Simulation summary

Task: estimate the r2SCAN result for a (131)-oriented surface of ScNi3Cu2 in Cmmm (nonmagnetic calculation).
Answer: work function 4.39 eV

Q: What does r2SCAN+rVV10 give for a (001)-oriented surface of CsAl2SbTe2 in P42/mmc (atoms: as cut)?
A: The IE (semilocal DFT) is 0.98 eV and the semilocal electron affinity χ = E_vac − EC is -0.35 eV.

Task: estimate the r2SCAN+rVV10 result for Si4CS6 in F-43m.
Answer: shear modulus of elasticity 59 GPa and Young modulus 142 GPa

Task: estimate the r2SCAN result for ReTc3O in P-3m1.
Answer: enthalpy of formation -0.49 eV per atom

Q: What does r2SCAN give for Mo2Pt in P21/m?
A: The shear modulus of elasticity is 97 GPa and the Young modulus is 262 GPa.

Task: estimate the r2SCAN+rVV10 result for CuAlSiSe4 in I-4.
Answer: enthalpy of formation -0.64 eV per atom

Q: What does r2SCAN give for NbRh3Pd2 in P-3m1?
A: The shear modulus of elasticity is 104 GPa and the Young modulus is 273 GPa.

Task: estimate the r2SCAN result for a (0001)-oriented surface of vanadium aluminum carbide MAX phase.
Answer: E_surf 2.50 J/m^2